Computed values

Task: estimate the r2SCAN+rVV10 result for tetragonal Rb2SrCaAs2 (P-4m2).
Answer: volume 36.6 A^3/atom

Q: What does r²SCAN give for tetragonal Ba3Sc2H2O5 (I4/mmm)?
A: The volume is 16.3 A^3/atom.

Q: What does r2SCAN+rVV10 give for monoclinic Rb2Ag2US4 (C2/m)?
A: The volume is 25.2 A^3/atom.

Task: estimate the r²SCAN result for cubic In3Sn (Fm-3m).
Answer: volume 26.9 A^3/atom